Compound, Case, Theory, Remark, net per-cycle Ir growth at 100 °C [atoms/nm²], net per-cycle Ir growth at 200 °C [atoms/nm²], net per-cycle Ir growth at 300 °C [atoms/nm²], net per-cycle Ir growth at 400 °C [atoms/nm²]
thermal Ir ALD on Ir(211) using (MeCp)Ir(COD) followed by HCOOH, "doses: 10 Pa for 2 s then 100 Pa for 10 s, with 5 s purges, cod: 1,5-cyclooctadiene", a mean-field microkinetic model on r²SCAN+rVV10//rev-vdW-DF2 (worse than guessing on published processes), "this model missed its lab check; every site acts as a step edge in the model; the precursor already loosens a ligand as it lands; the model has no sink for the precursor's carbon, so any that stays limits growth; no growth of Ir, with solid C favoured; that may be false, as this functional puts deposition too far uphill", 0.00, 0.00, 0.00, 0.00